Computed values

With r²SCAN+rVV10, we obtain for CsDyZnTe3 (space group Cmcm) a bulk modulus K of 23 GPa.
With r2SCAN, we obtain for PtSe (space group P42/mmc) a bulk modulus K of 118 GPa.
With r2SCAN, we obtain for omeiite (OsAs2) (space group Pnnm) a bulk modulus K of 181 GPa.
With r²SCAN+rVV10, we obtain for DyGaI3Br (space group P21/c) a bulk modulus K of 13 GPa.
Calculations on VRh3 (space group Pm-3m) with r2SCAN yield a bulk modulus K of 280 GPa.
Calculations on CaLaO(O2)F (space group Cm) with r2SCAN yield a bulk modulus K of 110 GPa.
Calculations on Ba4Pd3Cu3 (space group R3m) with r²SCAN+rVV10 yield a bulk modulus K of 31 GPa.
With r2SCAN, we obtain for TiTaSbO6 (space group C2) a bulk modulus K of 122 GPa.
Calculations on NiPt3O6 (space group Pbam) with r²SCAN+U yield a bulk modulus K of 223 GPa.
Calculations on Zr6TiN6H2 (space group R-3m) with r2SCAN yield a bulk modulus K of 236 GPa.
Calculations on Ta4MoReN4 (space group P4/mmm) with r2SCAN yield a bulk modulus K of 344 GPa.
Calculations on delafossite AuAlO2 (space group R-3m) with r²SCAN+rVV10 yield a bulk modulus K of 200 GPa.
With r2SCAN, we obtain for GaO (space group Pbca) a bulk modulus K of 82 GPa.
Calculations on K3Ag (space group C2/m) with r2SCAN yield a bulk modulus K of 5 GPa.
Calculations on SrGeSF (space group R-3m) with r²SCAN+rVV10 yield a bulk modulus K of 58 GPa.
Calculations on LiCuS (space group R-3m) with r²SCAN+D4 yield a bulk modulus K of 68 GPa.
With r²SCAN+rVV10, we obtain for BaCdSiS4 (space group Ama2) a bulk modulus K of 40 GPa.
Calculations on GaAl2As3 (space group I-4m2) with r²SCAN+rVV10 yield a bulk modulus K of 77 GPa.
Calculations on CuAuSiTe3 (space group Cc) with r2SCAN yield a bulk modulus K of 57 GPa.
Calculations on zavaritskite (BiOF) (space group P4/nmm) with r²SCAN+rVV10 yield a bulk modulus K of 108 GPa.
Calculations on GdBiCr2O6 (space group Pmn21) with r2SCAN yield a bulk modulus K of 197 GPa.
Calculations on Na4Ag2O (space group P4/nmm) with r2SCAN yield a bulk modulus K of 41 GPa.
Calculations on delafossite-type CuNbN2 with r2SCAN yield a bulk modulus K of 211 GPa.
Calculations on ScHfZrN3 (space group P3m1) with r2SCAN yield a bulk modulus K of 249 GPa.